Computed values

ScCdInO4 (R3m) by SevenNet-l3i5+D3(BJ) (machine-learned potential) → formation energy -2.11 eV/atom
rhombohedral ordered InAs0.6Sb0.4 (No. 160) by PBEsol → formation energy -0.12 eV/atom
Mg2CdZn2S5 (R3m) by r2SCAN+SOC (remark: doubtful: it includes the strain energy of another functional's geometry) → formation energy -1.21 eV/atom
trigonal SnSi2Ge3 (No. 156) by WC (remark: doubtful: it includes the strain energy of another functional's geometry) → formation energy 0.07 eV/atom
monoclinic ordered AlP0.25As0.25Sb0.5 (No. 8) by r2SCAN → formation energy -0.40 eV/atom
trigonal CsRbHfF6 (No. 156) by r2SCAN (remark: doubtful: it includes the strain energy of another functional's geometry) → formation energy -3.69 eV/atom
TiCrTe4 (C2/m) by rev-vdW-DF2 → formation energy -0.42 eV/atom
trigonal ordered Ta0.5Nb0.5S2 (No. 164) by PBE+D3(BJ) → formation energy -1.15 eV/atom